First-principles data

Task: estimate the DFT (PBEsol) result for the band of the bend of NH bonded to two Si (the 4th highest in wavenumber of 4 such; one mode per cell) at the reacting site after the step N-HfCl3* + NH3 → N-HfCl2(NH2)* + HCl (earlier: HfCl4 binds at N-H and loses Cl as HCl) on (0001) face of beta-Si3N4 carrying 6.0 NH2 sites and 6.0 NH sites per nm² (slab model with a cell area of 1.5 nm²) (remark: not checked against measurements; the product may have lower forms; less sure, as it couples to atoms that were held).
Answer: out-of-plane IR intensity per cell 4.1 km/mol

Q: What does optB88-vdW//r2SCAN+rVV10 give for the reaction Si(nPr)(OMe)3 → Si(nPr)(OMe)2* + OMe* (Si(nPr)(OMe)3 = trimethoxy(propyl)silane) on bare TiN(100) surface (1.16 nm² periodic slab model) (remark: not checked against measurements)?
A: The reaction energy to the adsorbed products, relative to the separated reactants is -1.87 eV.

Q: What does PBEsol ΔSCF on r2SCAN+rVV10 geometries give for an O atom (in OH; bonded to H, and to Ir of the surface; accepting an H bond from O) of reacted H2O2 (split into 2 × OH (on Ir)) on Ir(111)-(2×2) with 0.25 ML of O in fcc sites (θ = 0.98 nm⁻²) (remark: other products may be lower)?
A: The O 1s core-level binding energy relative to E_F (calibrated against one experimental peak) is 530.34 eV.

Task: estimate the r2SCAN molecular dynamics result for a primary knock-on nitrogen atom in aluminum nitride [P63mc, #186] (hexagonal wurtzite lattice, struck atom bound to 4 aluminum atoms, cell of 192 atoms at 0 K, a single 39.1 eV recoil in the [-0.37 1 -0.63 0.32] direction, 20° from heading straight for a bonded atom, initial line of flight missing the aluminum atom 1.8 Å ahead by 0.7 Å).
Answer: instantaneous KE of the primary recoil (t = 2.42 fs) 33.27 eV, instantaneous KE of the primary recoil (t = 3.41 fs) 25.68 eV, instantaneous KE of the primary recoil (t = 5.59 fs) 11.43 eV, instantaneous KE of the primary recoil (t = 7.84 fs) 13.98 eV, instantaneous KE of the primary recoil (t = 11.87 fs) 11.30 eV and instantaneous KE of the primary recoil (t = 17.14 fs) 10.52 eV

Q: What does transition-state theory on rev-vdW-DF2//r2SCAN+rVV10 give for MoCl5 adsorbed on a full inhibitor layer of tris(dimethylamino)(methyl)silane (bound by SiMe(NMe2)3 → SiC5H15N2* + C2H6N*; 1.3 per nm²) on bare Mo(110) slab (1.54 nm² supercell, gas pressure 10 Pa) (remark: not checked against measurements; the adsorbed precursor is ionized, so this holds only at about one per cell; with estimated vibrations)?
A: The log10 of the equilibrium fractional coverage by the intact molecule at 400 °C, ignoring reactions is -0.3.

Task: estimate the r2SCAN+SOC + Boltzmann transport with a constant mean free path result for B2 Ni2 Y1 [C2/c, #15] (r2SCAN-optimized geometry with lattice parameters b < c < a) (remark: not checked against measurements).
Answer: transverse Lorentz-force magnetoresistance Δρ/ρ (mean over three axes, B × MFP = 100 T nm) 1.3 %, transverse Lorentz-force magnetoresistance Δρ/ρ (mean over three axes, B × MFP = 1000 T nm) 43 %, orbital LMR at B × MFP = 100 T nm (mean of three axes) 0.60 % and orbital LMR at B × MFP = 1000 T nm (mean of three axes) 17 %

Q: What does r2SCAN meta-GGA give for an In atom (bonded to 6 O at 2.10 to 2.55 Å) in amorphous 5:1:6 indium-gallium-zinc oxide (defect-free, melt-quenched sample 3) (remark: such values missed their lab check, which had only other elements; a learned potential made the glass)?
A: The C_Q(¹¹⁵In) is 260 MHz and the electric field gradient asymmetry parameter is 0.27.

Q: What does HSE06 on r2SCAN geometries give for an O atom (bonded to 1 In, 2 Ga and 1 Zn; 2.80 Å from the defect) at interstitial H (charge +1; as a hydroxyl; nearest metals Zn at 2.4 Å, Zn at 2.5 Å, Ga at 2.6 Å, Zn at 2.7 Å and In at 2.7 Å) in amorphous 1:3:2 indium-gallium-zinc oxide (remark: such values missed their lab check; a learned potential made the glass)?
A: The C_Q (e²qQ/h) of ¹⁷O is 2.68 MHz.

Task: estimate the HSE06 hybrid DFT result for an O vacancy with added H and F near the interface of amorphous Al2O3 on amorphous InGaZn4O7 (distance from interface 1 into the amorphous Al2O3: 0.2 Å) (remark: one site in one model).
Answer: net spin magnetic moment in charge state 0 0.00 μB

Q: What does PBEsol + Boltzmann transport with a constant relaxation time give for D022 Al3Nb [I4/mmm] (r2SCAN structure) (remark: the same calculation in r2SCAN missed its lab check on Hall coefficients for a constant mean free path; the mean Hall coefficient's sign depends on the scattering that is assumed)?
A: The ordinary Hall coefficient R_0 at 295 K in a weak field parallel to a (negative for electron-like carriers) is -53.9 ×10⁻¹⁰ m³/C, the low-field ordinary Hall coefficient R_H at 295 K for B ∥ c is 49.7 ×10⁻¹⁰ m³/C and the directional mean of the ordinary Hall coefficient for ω_cτ ≪ 1 at 295 K (R_H < 0 for electrons) is -19.4 ×10⁻¹⁰ m³/C.

Task: estimate the r2SCAN meta-GGA result for Cu2 Mg1 [Fd-3m, #227] (remark: not checked against measurements).
Answer: Mg s-state weight in the summed PDOS at E_F 14 %, Mg p-orbital share of the PDOS at E_F 16 %, Cu s-state weight in the summed PDOS at E_F 18 %, Cu p-orbital share of the PDOS at E_F 32 % and percentage Cu d character of the projected density of states at the Fermi level 21 %

Task: estimate the ωB97M-V/SMD//B3LYP-D4 result for the cleavage of the SiF-Si backbond by HF2⁻ in water at a corner of the H-capped Si10 cage model of Si(111) (plus 3 explicit H2O, etchant conc. 1 M, proceeding associatively) (remark: this method missed its lab check).
Answer: in vacuo electronic energy contribution to the free energy of activation at 25 °C -36.9 kJ/mol, implicit solvation term in ΔG‡ (25 °C) 71.4 kJ/mol, vibrational zero-point term in the activation Gibbs energy at T = 25 °C -4.5 kJ/mol, ΔH‡_thermal (25 °C, excl. ZPE) 0.6 kJ/mol and activation entropy term −TΔS‡ at 25 °C 53.7 kJ/mol

Q: What does r2SCAN+rVV10 give for the reaction Si-C + CH3OH → Si-OCH3 + H-C of one molecule with one Si-C bond in hydrogenated amorphous silicon carbonitride (SiCN:H) with 39% H (modelled as Si36N22C28H54) (at one 1.89 Å bond picked for a low product, with the attacked Si bonded to 1 H, 1 N and 2 C, and the leaving C to 1 H and 3 Si at angles of 90°, 110° and 146° to the bond, with the molecule beside it, before it reacts) (remark: the glass is a bond-switching model)?
A: The partial charge of the attacked silicon from Bader analysis is 2.84 e, the partial charge (Bader) on the leaving C is -2.11 e, the AIM charge on the oxygen atom from the reactant molecule is -1.18 e and the net Bader charge on the transferring H is 0.60 e.

Task: estimate the r2SCAN-D4/SMD//B3LYP-D4 result for the bond-breaking attack of water aided by ethylenediamine on the Si–Si bond of the Si model cluster SiH2(SiH3)-SiH3 in aqueous solution (plus 3 explicit H2O, etchant conc. 1 M, proceeding associatively) (remark: this method missed its lab check).
Answer: G(TS4) − G(separated reactants) for H transfer at 25 °C 51.6 kJ/mol and G(product complex) − G(separated reactants) at 25 °C -40.9 kJ/mol

Q: What does r2SCAN-D4//ωB97X-D3(BJ) give for the gas-phase dissociation Al(OH2) → Al + H2O (remark: not checked against measurements; a structure keeps a stray imaginary mode; the neutral has a lower form)?
A: The bond dissociation energy at 0 K is 0.36 eV.

Q: What does r2SCAN on HSE06 geometries give for the complex formed by a carbon-for-aluminum substitution and interstitial oxygen in corundum (alumina) (charge +2, spin 1/2, about C1 symmetry, nucleus: Al with 6 O at 1.82 to 2.00 Å, 1.92 Å from the atom with the most spin) (remark: the sign means little, as η is near 1)?
A: The ²⁷Al quadrupolar coupling constant is -3.57 MHz.

Task: estimate the r2SCAN meta-GGA result for oxygen vacancy (V_O) close to the interface between amorphous SiO2 and amorphous InGaZnO4 (model 2) (0.5 Å from interface 2 in a-InGaZnO4, coordinated by 2 In and 1 Si) (remark: one site in one model; shallow levels aren't counted; the defect moves or rebonds away from this site; a lower structure may be missing).
Answer: q for E_VBM ≤ E_F ≤ E_CBM in a-InGaZnO4 2 e

Task: estimate the scalar-relativistic Hartree-Fock result for the S + Mo system (two neutral atoms in free space) (lowest state found, referenced to the free atoms) (remark: not checked against measurements).
Answer: V(r = 0.5 Å) 1251.6 eV, V(r = 0.6 Å) 722.3 eV, V(r = 0.7 Å) 447.2 eV, V(r = 0.8 Å) 285.0 eV, V(r = 0.9 Å) 182.1 eV and V(r = 1 Å) 116.6 eV

Q: What does HSE06 (partly with r2SCAN force constants) + T-matrix and Boltzmann transport give for interstitial zinc in β-silicon carbide (q = +2, without phonon-carrier scattering) (remark: the same calculation in r2SCAN missed its lab check on dopants that give free carriers; the defect's scattering is probably a little low; may not be converged in the phonon mesh; rough, as it's largely extrapolated to long waves)?
A: The lattice thermal conductivity at 300 K for a defect concentration of 1 × 10²¹ cm⁻³ is 78.9 W/mK.

Task: estimate the rev-vdW-DF2 result for surface decomposition of NbCl5* to NbCl4* + Cl* on the Si termination of NbSi2(10-12) (remark: this method puts whole depositions too far uphill).
Answer: reaction energy for separately adsorbed reactants and products -0.66 eV

Q: What does r2SCAN meta-GGA give for the N_O defect in a-In-Ga-Zn-O with a cation ratio of In:Ga:Zn = 2:3:1 (at E_F = E_CBM, against ½N2 and ½O2) (remark: a learned potential made the glass; not checked against measurements, and a related check on crystals missed; a single hole may be bound too weakly)?
A: The σ of the defect formation energy E^f over all sampled sites for q = 0 is 0.15 eV.

Task: estimate the r2SCAN+rVV10 result for a ferroelectric Pca2_1 Hf0.5Zr0.5O2(001) film sandwiched between W(110) electrodes under short-circuit conditions (8 cation planes thick, ordered alloy, bcc W strained to fit the film, abrupt single-domain model, polarization counted from cubic fluorite, with Nb in place of all the outermost cations and 1/2 O added for each outermost cation at its top interface, polarized away from the top interface, planes counted from the interface that the polarization points away from) (remark: not checked against measurements).
Answer: LDOS at E_F (cation plane 1) 0.29 per eV per cation, LDOS at E_F (cation plane 2) 0.0089 per eV per cation, LDOS at E_F (cation plane 3) 0.00046 per eV per cation, LDOS at E_F (cation plane 4) 4.4e-05 per eV per cation, LDOS at E_F (cation plane 5) 5.5e-05 per eV per cation and LDOS at E_F (cation plane 6) 0.00059 per eV per cation

Q: What does HSE06 hybrid DFT give for wurtzite GaN with Mg on 16.7% of the cation sites and Nb on 8.33% of the cation sites (stress-free, one quasi-random Ga36Mg8Nb4N48 cell, single domain) (remark: not checked against measurements)?
A: The piezoelectric tensor element e33 is 1.02 C m⁻², the piezoelectric tensor element e31 is -0.37 C m⁻², the piezoelectric tensor element e15 is -0.24 C m⁻² and the effective e31 of a clamped film is -0.70 C m⁻².

Task: estimate the DFT (PBEsol) result for randomly placed Si atoms on Ta sites in Ta [Im-3m] (6.0 per 100 lattice sites).
Answer: r.m.s. atomic displacement √⟨u²⟩ relative to the lattice sites 0.07 angstrom and largest principal strain against the perfect crystal at equal volume (in any cell, uncertain by up to 2 points) 0.6 %

Task: estimate the ωB97M-V//ωB97X-D3(BJ) result for the gas-phase dissociative ionization e⁻ + Ir(EtCp)(cod) → Ir(EtCp)⁺ + cod + 2 e⁻ (cod: 1,5-cyclooctadiene) (remark: not checked against measurements).
Answer: thermochemical threshold at 0 K 11.39 eV

Task: estimate the rev-vdW-DF2 result for Zn in place of one Si atom 1.9 Å below the Si-terminated PtSi(011) surface (axes b < a < c) (remark: this method missed its lab check on pure metals).
Answer: E_sub (Zn replacing Si, solid Zn and Si as references) 0.35 eV and segregation energy E_seg with respect to the same type of site at a depth of 5.1 Å (negative if this site is favoured) 0.44 eV

Q: What does PBEsol on HSE06 geometries give for the complex formed by substitutional aluminum and substitutional nitrogen in c-silicon (charge -1, spin 1/2, about Cs symmetry, nucleus: Si with 4 Si at 2.35 to 2.36 Å, 5.84 Å from the atom with the most spin, mean of 2 alike) (remark: the isotropic part lacks core polarization)?
A: The A_iso(²⁹Si) is -20.4 MHz and the anisotropic ²⁹Si hyperfine constant b (A∥ = a + 2b) is -1.77 MHz.

Task: estimate the r2SCAN+rVV10 result for the reaction O-H* + Hf(NMe2)4 → O-Hf(NMe2)3* + HNMe2 (Hf(NMe2)4 = tetrakis(dimethylamido)hafnium) at a full inhibitor layer of butanethiol (bound by BuSH + OH* → C4H9S* + H2O; 5.2 per nm²) on a-InGaZnO4 with a surface OH coverage of 6.9 per nm² (1.16 nm² periodic slab model) (remark: not checked against measurements; from a constrained structure, not a true saddle; one patch of a glass that a learned potential made; the slab has a lower form).
Answer: TS energy relative to separated reactants 4.30 eV, activation energy E_a referenced to the adsorbed state 5.02 eV and TS energy on the inhibited surface relative to that on the uninhibited surface, each at its best site 6.28 eV

Task: estimate the r2SCAN+rVV10 result for one Sb atom on defect-free freestanding single-layer 1T-PtSe2 (at the relaxed adatom position) (remark: this method missed its lab check).
Answer: vertical distance from the sheet midplane 2.44 angstrom

Q: What does scalar-relativistic r2SCAN give for the V + Xe system (two neutral atoms in free space) (energetically most favorable electronic state identified)?
A: The energy separation of the two lowest-lying electronic configurations found at an internuclear distance of 0.35 Å is 0.42 eV, the energy separation of the two lowest-lying electronic configurations found at an internuclear distance of 0.7 Å is 0.15 eV, the energy separation of the two lowest-lying electronic configurations found at an internuclear distance of 1 Å is 0.71 eV, the energy separation of the two lowest-lying electronic configurations found at an internuclear distance of 1.1 Å is 0.63 eV, the energy separation of the two lowest-lying electronic configurations found at an internuclear distance of 1.2 Å is 0.27 eV and the energy separation of the two lowest-lying electronic configurations found at an internuclear distance of 1.4 Å is 0.88 eV.

Q: What does ωB97M-V//ωB97X-D3(BJ) give for the gas-phase dissociation GeMe3(O2CH)⁺ → GeMe3 + O2CH⁺ (rearranged) (remark: not checked against measurements)?
A: The dissociation energy D_0 is 2.93 eV.

Task: estimate the r2SCAN meta-GGA result for an In atom (bonded to 6 O; 3.34 Å from the defect) at an O vacancy (charge 0; the missing O was bonded to 3 In and 1 Zn; nearest metals In at 1.7 Å, Zn at 1.8 Å, In at 2.2 Å, In at 3.0 Å and In at 3.3 Å) in indium zinc oxide (amorphous, 2 In per 1 Zn) (remark: not checked against measurements; a learned potential made the glass; it may ionize in a larger cell; with the core hole its sign may differ).
Answer: initial-state contribution to the In 1s binding energy shift from the average over In atoms in the defect-free film 0.02 eV and initial-state In 1s core-level shift (CLS) from the same atom's binding energy in the pristine structure -0.02 eV